| Formula | Case | Theory | Remark | Transition level above valence band of amorphous In2O3 (0/-1) [eV] |
|---|---|---|---|---|
| N-decorated O vacancy near the interface of amorphous HfO2 on amorphous In2O3 | within non-crystalline HfO2, 5.4 Å from interface no. 1 | TASK | one site in one model; a metastable level in HSE06; the same calculation in HSE06 missed its lab check | 0.75 |